According to a fit to the RPA's screening (on r2SCAN's bands), Ag2SnCl6 [R-3] has an inverse screening length of 1.31 Å⁻¹.
According to r2SCAN+rVV10, Cd$_4$MgTe$_5$ [R3m] has a bulk modulus B$_0$ of 42 GPa.